First-principles data

| formula | functional | remark | result |
|---|---|---|---|
| cubic HoTl (110) on brownmillerite Ca$_2$Al$_2$O$_5$ (010) | r2SCAN+rVV10 with HSE06 band edges | this method failed a lab check: a barrier's change between two metals on one substrate; 4f levels left out | n-SBH 1.60 eV; p-SBH 3.69 eV |
| film of face-centered cubic Pt (111) on orthorhombic MgB$_7$ (011) | r2SCAN+rVV10 | this method failed a lab check: work of separation | work per unit area to separate the interface into two free surfaces 3.91 J m-2 |